## MgCdPb2P4 (space group I-4)
r²SCAN results
mean atomic volume: 26.8 Å³/atom

## FeCo2Ir6 (space group P-31m)
SevenNet-l3i5 (machine-learned potential) results
remark: not the ground state
bulk modulus K: 224 GPa